{"compound": "low-density non-crystalline InGaZnO4 (mass density 4.75 g/cm³)", "system": "O atom (bonded to 2 In and 2 Zn at 2.00 to 2.23 Å), quenched, defect-free, sample ID 6", "method": "LAK on r²SCAN geometries", "remark": "such values missed their lab check; a learned potential made the glass", "¹⁷O quadrupole coupling C_Q (eQV_zz/h) [MHz]": -2.45}